Calculated properties

When the reaction Co(iPr-amd)2(g) + 2 SiH4(g) → CoSi2(s) + 2 CH3CH(CH3)NCCH2(g) + 2 CH3CN(g) + C2H4(g) + 7 H2(g) (iPr-amd: N,N'-diisopropylacetamidinate) is calculated with RPBE//rev-vdW-DF2 (remark: this method missed its lab check, putting depositions too far uphill), the electronic reaction energy is 3.27 eV, the reaction free energy with each gas at 1 bar (200 °C) is -4.12 eV, the reaction free energy with each gas at 1 bar (300 °C) is -5.42 eV and the reaction free energy with each gas at 1 bar (400 °C) is -6.73 eV.
We ran LDA on r2SCAN+rVV10 geometries on a shorted capacitor of wurtzite Al0.67Sc0.33N (0001) on Ti-ended TiN(111) and under W(110) (8 cation planes thick, ordered alloy with zigzag chains of the rarer cation, rock-salt TiN and bcc W strained to fit the film, abrupt single-domain model) (remark: not checked against measurements; the bottom electrode is strained by up to 5.6%; such voltages were far off in lab checks, mostly with the wrong sign) and found that its built-in voltage (top electron barrier minus bottom, at zero displacement field) is 0.00 V.
We ran PBEsol on r2SCAN geometries on a substitutional Ge impurity at the Ni site (Ge$_{Ni}$) in cubic trinickel silicide (Pm$\bar{3}$m, No. 221) (remark: not checked against measurements) and found that its solution energy (against bulk Ge and bulk Ni) is 0.55 eV.
When an O atom (in C6H17HfN2O; bonded to H and Hf, and to Zr of the surface) of the adsorbed product of the step O-Hf(NEtMe)3* + H2O → O-Hf(NEtMe)2(OH)* + HNEtMe (earlier: Hf(NEtMe)4 binds at O-H and loses NEtMe as HNEtMe) on hydroxylated monoclinic ZrO$_2$($\bar{1}$11) surface (4.5 bridging OH/nm²) (adsorbed at a surface density of 0.75 × 10¹⁴ per cm²) is calculated with HSE06 ΔSCF on r2SCAN+rVV10 geometries (remark: its lab check passed, but had no case like this; the product may have lower forms), the core-level O 1s binding energy (from the vacuum level of the adsorbate-free surface, calibrated to one measured line) is 536.79 eV and the core-level O 1s binding-energy shift (relative to the substrate's own line) is 2.15 eV.
When the aqueous oxidation of the Si-Si bond of Si(AsH2)(SiH3)(OH)-SiH3 (a cluster model of silicon with arsenic) by H2O2 (3 further explicit waters, etchant at 1 mol/L, multistep oxidation) is calculated with ωB97M-V/C-PCM//B3LYP-D4 (remark: this method missed its lab check), the Gibbs energy barrier at 25 °C (largest rise from the reactants or any minimum reached first) is 90.9 kJ/mol and the log10 of the Eyring rate per bond in s⁻¹ (25 °C, 1 mol/L of etchant) is -3.1.
When a pristine free-standing h-BN monolayer with one Si atom on its surface is calculated with rev-vdW-DF2 on r2SCAN+rVV10 geometries (remark: r2SCAN+rVV10 missed the one such barrier measured; bonds of the sheet break open; the atom probably desorbs more easily than it passes; assumes that the spin changes freely; partly strain, at r2SCAN+rVV10's lattice constant), the barrier to pass through the sheet from where it lands is 5.12 eV.
When OH* → H* + O* on O-precovered Rh(111) (9.9 O atoms/nm²) (supercell area of 1.01 nm²) is calculated with optB88-vdW//rev-vdW-DF2 (remark: the same calculation in rev-vdW-DF2 missed its lab check on clean surfaces' barriers; the layer rearranges into a higher form than its reference, and a lower one may exist; the search may have missed a lower arrangement of the layer), the reverse activation barrier from the separately adsorbed products is 0.82 eV.
When a substitutional Pd impurity at the Ta site (Pd$_{Ta}$) in cubic tantalum(IV) carbide (Fm$\bar{3}$m, No. 225) is calculated with DFT (r2SCAN) (remark: not checked against measurements), the solution energy (against bulk Pd and bulk Ta) is 4.68 eV.
When a Ga atom (with a share of the trapped electrons; neighbours O at 1.88, 1.92 and 1.96 Å; nearest metal In at 2.77 Å; 1.6 Å from the defect) at an O vacancy (charge 0; the missing O was bonded to 2 In and 1 Ga; nearest metals Ga at 1.6 Å, In at 2.0 Å, In at 2.6 Å, In at 3.1 Å and In at 3.4 Å) in amorphous In-Ga mixed oxide with a molar In-to-Ga ratio of 2:1 is calculated with r2SCAN ΔSCF (remark: not checked against measurements; a learned potential made the glass), the core-level Ga 2p binding-energy shift (relative to its element's mean in the defect-free film) is -0.49 eV.
When an N atom (in C8H21N2Sn; bonded to 2 C and Sn; accepting an H bond from O; one of 2 alike) of the adsorbed product of the step O-H* + Sn(tBu)(NMe2)3 → O-Sn(tBu)(NMe2)2* + HNMe2 on α-cristobalite SiO2(101) with 4.9 single silanols per nm² (coverage 0.61 per nm²) is calculated with HSE06 ΔSCF on r2SCAN+rVV10 geometries (remark: not checked against measurements; the product may have lower forms), the core-level N 1s binding-energy shift (relative to N bonded to 2 C and Sn in gaseous Sn(tBu)(NMe2)3) is 1.01 eV.
We ran r2SCAN+rVV10 on the reaction HF(g) → HF(surface, split or whole) on GaN(10$\bar{1}$0) (one NH$_2$ per top Ga, one H per top N) after HF adsorption of 2.0 nm⁻² (0.99 nm² supercell) (remark: not checked against measurements) and found that its mean reaction energy (from zero up to this coverage) is -1.47 eV and its mean reaction energy (from 1.0 per nm² up to this coverage) is -1.51 eV.
When a Ga vacancy near the SiO$_2$/GaN interface, polar faces (3.9 Å into the GaN from interface 2 (N-face (000$\bar{1}$) GaN against SiO$_2$), site bonded to 4 N) is calculated with DFT (r2SCAN) (remark: one site in one model; a metastable level in HSE06; the defect moves or rebonds away from this site; not converged with the cell's size; an unsure charge correction; the same calculation in HSE06 missed its lab check), the transition level above valence band of GaN (+3/+2) is 0.62 eV.
We ran harmonic transition-state theory on r2SCAN+rVV10//rev-vdW-DF2 on the transformation of surface-bound Cp into surface-bound CHCHCHCHCH on Pt(111) (remark: the same calculation in rev-vdW-DF2 missed its lab check on barriers) and found that its log10 of the forward rate constant in s⁻¹ (200 °C) is -1.5, its log10 of the forward rate constant in s⁻¹ (300 °C) is 1.1, its log10 of the forward rate constant in s⁻¹ (400 °C) is 3.0 and its log10 of the backward rate constant in s⁻¹ (300 °C) is 3.0.
When a substitutional Cl impurity at the O site paired with a substitutional S impurity at the O site (Cl$_{O}$–S$_{O}$) in beta-gallium sesquioxide (C2/m, No. 12) (charge +1, on the O site with 3 Ga at 1.84 to 1.94 Å, atom: Cl with 3 Ga at 2.26 to 2.47 Å and 3 O at 2.82 to 2.91 Å, part of the defect) is calculated with PBEsol ΔSCF on r2SCAN geometries (remark: such values missed their lab check, which had only other elements), the core-level Cl 2p binding-energy shift (relative to Cl on O's site at charge +1) is -0.08 eV.
We ran ωB97M-V/SMD//B3LYP-D4 with 12 explicit outer waters and a learned potential's vibrations on the aqueous conversion of [Zn(C2H3O2)3(H2O)3]⁻ (octahedral, singlet, ligand bound by 3 carboxyl O) to [Zn(C2H3O2)3(H2O)2]⁻ (trigonal bipyramidal, singlet, ligand bound by 3 carboxyl O) (balanced by liquid water; ligand, in any protonation state: acetate) (remark: not checked against measurements; unsure by about 10 kJ/mol) and found that its standard Gibbs energy change at 25 °C is 3.0 kJ/mol.
When one impact of a neutral 25 eV Ar atom on fluorinated monoclinic HfO2(-111), with 18.3 F per nm², after adding 3.1 HF per nm² (incident along the surface normal, aim point 0.1 Å from the topmost Hf, trajectory 0.82 Å from F (1.7 Å above the top) and 0.10 Å from a top Hf, T = 0 K) is calculated with PBEsol on r2SCAN geometries (remark: not checked against measurements; a longer run might end differently; one trajectory, not a mean), the lasting energy change (of the relaxed slab and whatever left it, at rest, over the untouched slab and the free projectile) is 1.42 eV.
We ran hybrid DFT (HSE06) on a substitutional Al impurity at the Ge site (Al$_{Ge}$) in alpha-quartz germanium(IV) oxide (charge 0, spin 1/2, about C1 symmetry, nucleus: O with 1 Ge at 1.82 Å and 1 Al at 1.87 Å, with the most spin) (remark: HSE06, which gave the structure, may spread the hole too far) and found that its isotropic ¹⁷O hyperfine coupling a is -47.0 MHz, its axial ¹⁷O hyperfine coupling b (A∥ = a + 2b) is -121 MHz, its quadrupole coupling eQVzz/h of ¹⁷O is -12.3 MHz, its field-gradient asymmetry η is 0.81, its net spin on the atom (in its Voronoi cell) is 0.810 electrons and its net s spin on the atom (in its PAW sphere) is 0.012 electrons.
We ran ωB97M-V/SMD//B3LYP-D4 on the aqueous cleavage of the Si-Ge bond of Si(OH)3-Ge(GeH3)3 (a cluster model of SiGe) by HF (3 further explicit waters, etchant at 1 mol/L, associative path) (remark: this method missed its lab check; ωB97M-V's barriers for Ge and SiGe are far above those from measured etch rates) and found that its gas-phase electronic part of the Gibbs energy barrier at 25 °C is 6.2 kJ/mol, its continuum solvation part of the Gibbs energy barrier at 25 °C is -21.2 kJ/mol, its zero-point part of the Gibbs energy barrier at 25 °C is 6.0 kJ/mol, its thermal enthalpy part of the Gibbs energy barrier at 25 °C is -3.4 kJ/mol and its entropic (-TΔS) part of the Gibbs energy barrier at 25 °C is 60.7 kJ/mol.
When gaseous SiCl3(iPr-amd) (name: trichloro(N,N'-diisopropylacetamidinato)silane) is calculated with ωB97M-V//ωB97X-D3(BJ) (remark: not checked against measurements), the vertical ionization energy is 8.67 eV, the adiabatic ionization energy is 8.25 eV, the adiabatic electron affinity is 0.35 eV and the anion vertical detachment energy is 1.75 eV.
When the reaction Ir(C2H4)2(acac)* → Ir(C2H4)(acac)* + C2H4* on Ir(211) precovered with 5.5 H per nm² (1.82 nm² cell, acac: acetylacetonate) is calculated with RPBE//rev-vdW-DF2 (remark: DFT didn't follow the whole path), the energy of the transition state relative to the gas-phase reactant is 0.81 eV.
When Mg at the Σ13 (510)[001] symmetric tilt grain boundary in bcc Mo (substituting for Mo, 1.32 solute atoms per nm²) is calculated with LAK + Landauer transport (remark: the same calculation in r2SCAN missed its lab check on pure metals' clean boundaries; may not be converged), the specific resistance added to the clean boundary's is 0.236 fΩ m², the specific resistance is 0.861 fΩ m², the mean electron reflection probability is 50.7 % and the Landauer conductance per area is 0.5882 ×10¹⁵ S/m².
We ran PBEsol on r2SCAN geometries on Re diffusion via vacancies in tetragonal Ru$_2$Al$_3$ (I4/mmm, No. 139) (substitutional on the Al site, paired with V_Al) (remark: not checked against measurements; activation energies built on it missed their lab check) and found that its migration barrier (within the (001) plane) is 1.18 eV, its upper bound on the migration barrier (in all three dimensions) is 4.01 eV and its top of the highest hop in which the guest moves (above the lowest guest-vacancy pair) is 1.18 eV.
We ran rev-vdW-DF2 on Bi_3 on clean rutile TiO$_2$(110) (most favorable adsorption geometry found, cluster unreacted with the surface) (remark: the same calculation in r2SCAN+rVV10 missed its lab check; depends on the slab's thickness) and found that its binding energy per atom against isolated adatoms (positive if bound) is 1.26 eV, its energy to detach one atom as an isolated adatom is 2.11 eV and its binding energy per atom against free atoms (positive if bound) is 2.37 eV.
When substitutional C on an O site near the amorphous HfO$_2$/amorphous In$_3$GaZn$_2$O$_8$ interface (distance from interface 1 into the amorphous In$_3$GaZn$_2$O$_8$: 0.5 Å) is calculated with HISS (remark: one site in one model; one charge is only metastable; the glass itself may hold the carrier; the defect moves or rebonds away from this site; includes a wider rearrangement of the stack; the same calculation in HSE06 missed its lab check), the transition level above valence band of amorphous In3GaZn2O8 (+6/+4) is 3.35 eV.